First-principles data

r2SCAN+rVV10 gives a surface N atom (bonded to 2 Si, and to Hf of the adsorbate; 1.5 Å below the adsorbate-free surface's top heavy atom) beside the adsorbed product of the step Hf-N-H* + AlCl3 → Hf-N-AlCl2* + HCl (earlier: HfCl4 binds at N-H and loses Cl as HCl, then NH3 replaces the grafted group's Cl with NH2, releasing HCl (three times)) on β-Si3N4 (0001) with surface densities of 6.0 nm⁻² for NH2 and 6.0 nm⁻² for NH (θ = 0.67 nm⁻²) (remark: the product may have lower forms) a N-Si bond distance of 1.68 Å and a N–Hf(ads) bond length of 2.17 Å.